Computed values

1. film of GaAs(110) on In₆S₇(100): r2SCAN+rVV10 work per unit area to separate the interface into two free surfaces 0.827 J m-2, shortest interatomic distance across the interface 2.28 Å, interface dipole -0.351 eV